First-principles data

Within r2SCAN meta-GGA, InAlF4 (Cmcm, orthorhombic) is found to have a mass per unit volume of 4.02 g/cm³ and an E_coh of 4.73 eV per atom.
Within r2SCAN meta-GGA, SiAs2O5 (Cmc2_1, orthorhombic) is found to have a mass per unit volume of 3.35 g/cm³, a ΔE vs. competing phases of 45 meV atom⁻¹ and an E_coh of 4.96 eV per atom.
Within r2SCAN meta-GGA, Hf3Co4Be7Si (Fm-3m, cubic) is found to have a mass per unit volume of 8.34 g/cm³, a ΔE vs. competing phases of 49 meV atom⁻¹, an E_coh of 4.97 eV per atom and a total DOS at the Fermi energy of 0.41 per eV per atom.
Gd3Bi2O8 (Cm) was studied in r2SCAN meta-GGA, where its mass per unit volume equals 8.34 g/cm³, its ΔE vs. competing phases equals 98 meV atom⁻¹ and its E_coh equals 5.62 eV per atom.
Zr2CO2 (P-3m1) was studied in r2SCAN meta-GGA, where its mass per unit volume equals 6.26 g/cm³ and its E_coh equals 7.43 eV per atom.
Hf3NbO (Pm-3m, cubic) was studied in r2SCAN meta-GGA, where its mass per unit volume equals 12.21 g/cm³, its ΔE vs. competing phases equals 87 meV atom⁻¹, its E_coh equals 6.76 eV per atom and its total DOS at the Fermi energy equals 0.48 per eV per atom.
Within MS2, Ba4Nb2O9 (P2/c) is found to have a mass per unit volume of 5.69 g/cm³.
Ba3W2O9 (R-3c, rhombohedral) was studied in r2SCAN meta-GGA, where its mass per unit volume equals 7.35 g/cm³, its ΔE vs. competing phases equals -2 meV atom⁻¹ and its E_coh equals 6.30 eV per atom.
Within r2SCAN meta-GGA, Sr2GeO4 (Fddd) is found to have a mass per unit volume of 4.61 g/cm³ and an E_coh of 5.41 eV per atom.
Cs3AuO (Pnma) was studied in r2SCAN meta-GGA, where its mass per unit volume equals 5.42 g/cm³, its ΔE vs. competing phases equals 67 meV atom⁻¹ and its E_coh equals 2.44 eV per atom.
Within r2SCAN+U, Fe2(SeO4)3 (R-3, rhombohedral) is found to have a mass per unit volume of 3.69 g/cm³ and a ΔE vs. competing phases of -50 meV atom⁻¹.
Within r2SCAN meta-GGA, cubic perovskite CsSnF3 is found to have a mass per unit volume of 4.83 g/cm³ and an E_coh of 3.89 eV per atom.
Within r2SCAN+rVV10, NaLi2Ti8Ga7Al2 (P4/nmm, tetragonal) is found to have a mass per unit volume of 4.71 g/cm³, a ΔE vs. competing phases of 24 meV atom⁻¹, an E_coh of 4.06 eV per atom and a total DOS at the Fermi energy of 0.54 per eV per atom.
LuPuO4 (Fddd) was studied in r2SCAN meta-GGA, where its mass per unit volume equals 10.93 g/cm³, its ΔE vs. competing phases equals 14 meV atom⁻¹ and its E_coh equals 6.62 eV per atom.
Within r2SCAN+rVV10, LiBiSeI2 (P3c1, trigonal) is found to have a mass per unit volume of 5.31 g/cm³, a ΔE vs. competing phases of 51 meV atom⁻¹ and an E_coh of 2.75 eV per atom.
LiFe2Ir4Ga (P4/mmm) was studied in r2SCAN meta-GGA, where its mass per unit volume equals 15.02 g/cm³, its ΔE vs. competing phases equals 9 meV atom⁻¹, its E_coh equals 5.59 eV per atom and its total DOS at the Fermi energy equals 0.25 per eV per atom.
Re5Fe2Al3Sb2 (I4mm, tetragonal) was studied in r2SCAN meta-GGA, where its mass per unit volume equals 11.53 g/cm³, its ΔE vs. competing phases equals 173 meV atom⁻¹, its E_coh equals 5.29 eV per atom and its total DOS at the Fermi energy equals 0.45 per eV per atom.
Experimentally, ZrCo (Pm-3m) has a density of 7.7 g/cm³. Within r2SCAN meta-GGA, B2 ZrCo is found to have a mass per unit volume of 7.54 g/cm³, a ΔE vs. competing phases of -128 meV atom⁻¹, an E_coh of 5.53 eV per atom and a total DOS at the Fermi energy of 0.52 per eV per atom.
Pb12O17 (P-1, triclinic) was studied in r2SCAN meta-GGA, where its mass per unit volume equals 9.68 g/cm³, its ΔE vs. competing phases equals 33 meV atom⁻¹ and its E_coh equals 3.93 eV per atom.
Within r2SCAN meta-GGA, KBaScWO6 (F-43m, cubic) is found to have a mass per unit volume of 6.26 g/cm³, a ΔE vs. competing phases of -5 meV atom⁻¹ and an E_coh of 6.18 eV per atom.
Within r2SCAN meta-GGA, La23Pt7Cd4 (P63mc) is found to have a mass per unit volume of 7.85 g/cm³, a ΔE vs. competing phases of -4 meV atom⁻¹, an E_coh of 4.64 eV per atom and a total DOS at the Fermi energy of 0.92 per eV per atom.
Within r2SCAN meta-GGA, In3Sb4Se3 (P-3m1, trigonal) is found to have a mass per unit volume of 5.26 g/cm³, a ΔE vs. competing phases of 17 meV atom⁻¹ and an E_coh of 2.88 eV per atom.
KTi2W5Bi (P4/nmm, tetragonal) was studied in r2SCAN+rVV10, where its mass per unit volume equals 11.33 g/cm³, its ΔE vs. competing phases equals 85 meV atom⁻¹, its E_coh equals 6.25 eV per atom and its total DOS at the Fermi energy equals 0.58 per eV per atom.
Within r2SCAN meta-GGA, Ba2GeSi7O18 (P1, triclinic) is found to have a mass per unit volume of 3.29 g/cm³, a ΔE vs. competing phases of 44 meV atom⁻¹ and an E_coh of 6.20 eV per atom.
Within DFT-LDA, Ti13Se12S14 (P-3m1) is found to have a mass per unit volume of 4.70 g/cm³, a ΔE vs. competing phases of 35 meV atom⁻¹ and a total DOS at the Fermi energy of 0.38 per eV per atom.
Within r2SCAN meta-GGA, MgRuO2(OH)2 (P63/m) is found to have a mass per unit volume of 3.64 g/cm³, a ΔE vs. competing phases of 89 meV atom⁻¹ and an E_coh of 4.53 eV per atom.
In experiments on ThGe (Fm-3m), the density is 9.15 g/cm³ (NaCl type, pycnometry). Within r2SCAN meta-GGA, ThGe (Fm-3m) is found to have a mass per unit volume of 8.95 g/cm³, a ΔE vs. competing phases of -153 meV atom⁻¹, an E_coh of 5.82 eV per atom and a total DOS at the Fermi energy of 0.24 per eV per atom.
RuPt (R-3m, rhombohedral) was studied in r2SCAN meta-GGA, where its mass per unit volume equals 17.09 g/cm³, its ΔE vs. competing phases equals 135 meV atom⁻¹, its E_coh equals 5.89 eV per atom and its total DOS at the Fermi energy equals 1.26 per eV per atom.
Within r2SCAN meta-GGA, CsOH (Cmc2_1, orthorhombic) is found to have a mass per unit volume of 4.47 g/cm³, a ΔE vs. competing phases of -166 meV atom⁻¹ and an E_coh of 3.36 eV per atom.
RbY2Ti2TaO10 (P2_1/c, monoclinic) was studied in r2SCAN meta-GGA, where its mass per unit volume equals 5.23 g/cm³, its ΔE vs. competing phases equals 32 meV atom⁻¹ and its E_coh equals 6.80 eV per atom.
Within r2SCAN meta-GGA, K2NaTlCa4Re4O20 (Pmma, orthorhombic) is found to have a mass per unit volume of 4.42 g/cm³, a ΔE vs. competing phases of 22 meV atom⁻¹ and an E_coh of 5.40 eV per atom.
Within r2SCAN meta-GGA, MgZn3O4 (Pmn2_1, orthorhombic) is found to have a mass per unit volume of 5.00 g/cm³, a ΔE vs. competing phases of 24 meV atom⁻¹ and an E_coh of 4.13 eV per atom.